Computed values

crystal  case  functional  remark  result
clean Ru(10-10) surface  reaction MoOCl4 → MoCl4* + O*, 0.92 nm² supercell, gas pressure 10 Pa  transition-state theory on r2SCAN+rVV10  this method missed its lab check on sticking probabilities; a bond of the adsorbed molecule is much longer than in the gas; a higher saddle may lie on the way; r2SCAN+rVV10's magnetism here may be an artefact; the product can fall back, so it assumes a further step that takes 1 s; with estimated vibrations  log10 of the net rate per site in s⁻¹ at 150 °C, for this reaction in the absence of competing ones 4.2; log10 of the net rate per site in s⁻¹ at 250 °C, for this reaction in the absence of competing ones 4.1; log10 of the net rate per site in s⁻¹ at 350 °C, for this reaction in the absence of competing ones 3.9; log10 of the net rate per site in s⁻¹ at 450 °C, for this reaction in the absence of competing ones 3.5
OH-terminated amorphous HfO2 (6.7 OH nm⁻²)  reaction C2H5S2* + H* → ethanedithiol at a full inhibitor layer of 1,2-ethanedithiol (bound by ethanedithiol + OH* → C2H5S2* + H2O; 3.3 per nm²), 1.19 nm² surface unit cell  transition-state theory on ωB97M-V//r2SCAN+rVV10  r2SCAN+rVV10 missed its lab check on layers' densities and losses; one patch of a glass that a learned potential made; the loss may only thin the layer  log10 of the net rate per site in s⁻¹ at 150 °C, for this reaction in the absence of competing ones -2.0; log10 of the net rate per site in s⁻¹ at 250 °C, for this reaction in the absence of competing ones 1.9; log10 of the net rate per site in s⁻¹ at 350 °C, for this reaction in the absence of competing ones 4.4; log10 of the net rate per site in s⁻¹ at 450 °C, for this reaction in the absence of competing ones 6.3
clean W(110) surface  reaction [C4H9S]* + LaCp3 → C5H5* + [C4H9S]La(C5H5)2 (LaCp3 = tris(cyclopentadienyl)lanthanum) at a full inhibitor layer of butanethiol (bound by BuSH → C4H9S* + ½ H2; 6.1 per nm²), 1.48 nm² supercell, gas pressure 10 Pa  transition-state theory on r2SCAN+rVV10  not checked against measurements; an inhibitor lifts off the surface, over an unknown barrier; from a constrained structure, not a true saddle; the final products' energy is unknown; with estimated vibrations  log10 of the net rate per site in s⁻¹ at 150 °C, for this reaction in the absence of competing ones -84.9; log10 of the net rate per site in s⁻¹ at 250 °C, for this reaction in the absence of competing ones -69.2; log10 of the net rate per site in s⁻¹ at 350 °C, for this reaction in the absence of competing ones -58.5
clean TiN(100)  reaction [C4H10Si]H* + Ru(EtCp)2 → [C4H10Si]Ru(EtCp)* + EtCpH (Ru(EtCp)2 = bis(ethylcyclopentadienyl)ruthenium) at a full inhibitor layer of butylsilane (bound by SiH3(nBu) → SiC4H11* + ½ H2; 5.6 per nm²), less one molecule per cell,, 1.78 nm² supercell, gas pressure 10 Pa  transition-state theory on rev-vdW-DF2//r2SCAN+rVV10  not checked against measurements; from a constrained structure, not a true saddle; other bonds change too; the final products' energy is unknown; with estimated vibrations  log10 of the net rate per site in s⁻¹ at 150 °C, for this reaction in the absence of competing ones -62.4; log10 of the net rate per site in s⁻¹ at 250 °C, for this reaction in the absence of competing ones -50.6; log10 of the net rate per site in s⁻¹ at 350 °C, for this reaction in the absence of competing ones -42.6
OH-terminated amorphous SiO2 (4.1 OH nm⁻²)  reaction O-H* + Ru(EtCp)2 → O-Ru(EtCp)* + EtCpH (Ru(EtCp)2 = bis(ethylcyclopentadienyl)ruthenium) at a full inhibitor layer of tris(dimethylamino)(methyl)silane (bound by SiMe(NMe2)3 + H* → SiC5H15N2* + C2H7N; 1.4 per nm²), less one molecule per cell,, 1.45 nm² supercell, gas pressure 10 Pa  transition-state theory on rev-vdW-DF2//r2SCAN+rVV10  not checked against measurements; one patch of a glass that a learned potential made; the slab has a lower form; with estimated vibrations  log10 of the net rate per site in s⁻¹ at 250 °C, for this reaction in the absence of competing ones -12.0; log10 of the net rate per site in s⁻¹ at 350 °C, for this reaction in the absence of competing ones -9.9
distorted cubic TaN(100), bare  reaction [C4H12NSi]* + Ta(NMe2)5 → NMe2* + [C4H12NSi]Ta(NMe2)4* (Ta(NMe2)5 = pentakis(dimethylamido)tantalum) at a full inhibitor layer of bis(dimethylamino)dimethylsilane (bound by SiMe2(NMe2)2 → SiC4H12N* + C2H6N*; 1.3 per nm²), 1.54 nm² supercell, gas pressure 10 Pa  transition-state theory on rev-vdW-DF2//r2SCAN+rVV10  not checked against measurements; from a constrained structure, not a true saddle; its electronic state is in doubt; the final products' energy is unknown; the ideal slab's distortion is peculiar to this cell; with estimated vibrations  log10 of the net rate per site in s⁻¹ at 150 °C, for this reaction in the absence of competing ones -65.6; log10 of the net rate per site in s⁻¹ at 250 °C, for this reaction in the absence of competing ones -54.1; log10 of the net rate per site in s⁻¹ at 350 °C, for this reaction in the absence of competing ones -46.3
clean Cu(111) surface  reaction C3H7O* → C3H7* + O* at a full inhibitor layer of isopropanol (bound by iPrOH → C3H7O* + ½ H2; 3.4 per nm²), 1.48 nm² surface unit cell  transition-state theory on optB88-vdW//r2SCAN+rVV10  r2SCAN+rVV10 missed its lab check on layers' densities and losses; the product can fall back, so it assumes a further step that takes 1 s; the products may lie far above their lowest places; with estimated vibrations  log10 of the net rate per site in s⁻¹ at 150 °C, for this reaction in the absence of competing ones -14.8; log10 of the net rate per site in s⁻¹ at 250 °C, for this reaction in the absence of competing ones -11.9; log10 of the net rate per site in s⁻¹ at 350 °C, for this reaction in the absence of competing ones -9.9; log10 of the net rate per site in s⁻¹ at 450 °C, for this reaction in the absence of competing ones -8.5